Simulation summary

Sc2ZnSnN4 [#6] by HSE => theoretical widest gap near the Fermi level 2.070 eV, theoretical gap between filled and empty levels 2.070 eV